Formula, Space group, Case, Theory, Result
GST124, No. 166, "indium dopant on a germanium site (In_Ge), 1 out of 4", DFT (r2SCAN), lattice parameter a 4.315 angstrom; cell length c 39.29 angstrom; average distance from the dopant site to its 6 nearest neighbors 3.017 angstrom; per-atom volume change ΔV/V_0 0.979 %
Ta4Fe4Bi3Sb, P-43m, -, DFT-PBEsol, conduction-band effective mass 0.37 m_0